Calculated properties

MgCo$_2$P$_2$O$_8$F$_2$ in No. 2 by r2SCAN+U => hole eff. mass (9° from [01−1]) 2.8 m_0, hole mass 17° off the a-axis 10 m_0, hole eff. mass (8° from [111]) 18 m_0
AgAuO2 in Pmna by DFT (r2SCAN) => CBM effective mass 0.65 m_0
CaGe(PO4)2 in C2/c by DFT (r2SCAN) => valence-band separation E$_{v1}$ − E$_{v2}$ 0.03 eV
MgSrSb$_2$ in No. 139 by r2SCAN+rVV10 => ε″ (interband, 3 eV) 12, ε″ (interband, 5 eV) 8.8
RuFeV$_4$ in No. 123 by DFT (r2SCAN) => principal component of the electric field gradient at the iron site -2.45 ×10²¹ V/m², EFG asymmetry (Fe) 0.00, principal component of the electric field gradient at the ruthenium site -2.48 ×10²¹ V/m², EFG asymmetry (Ru) 0.00, magnitude of e²qQ/h at the Ru site 27.6 MHz, highest nuclear quadrupole resonance frequency of ruthenium 8.28 MHz
C$_9$H$_{10}$ClFO$_2$S in No. 2 by r2SCAN+rVV10 => m$_e$* (DOS) 6.3 m_0, effective conduction band density of states (300 K) 4e+20 cm⁻³, ΔE to next CB 0.00 eV, hole effective mass m$_p$* 12 m_0, m$_h$* (DOS) 8.6 m_0, valence band effective density of states N$_v$ at 300 K 6.4e+20 cm⁻³
CdIrRbH$_6$ in No. 149 by r2SCAN shifted to the HSE06 gap with spin–orbit coupling => refractive index perpendicular to the c axis at 589 nm 2.01, n (E ∥ c, λ = 589 nm) 1.84
PdRh$_2$La$_2$ in No. 71 by DFT (r2SCAN) => avg. Im ε$_{inter}$ for λ from 800 to 2500 nm 34